DFT results

Compound, Case, Functional, Remark, Quadrupole coupling C_Q of ¹⁷O [MHz]
InGaZnO4 (amorphous), "O atom (bonded to 2 In and 2 Ga; 2.93 Å from the defect) at an O vacancy holding one H (charge +1; as H on metal; the missing O was bonded to 2 Ga and 1 Zn; nearest metals Ga at 1.8 Å, Zn at 2.0 Å, Ga at 2.8 Å, Zn at 3.2 Å and In at 3.3 Å)", LAK on r²SCAN geometries, such values missed their lab check; a learned potential made the glass, 4.74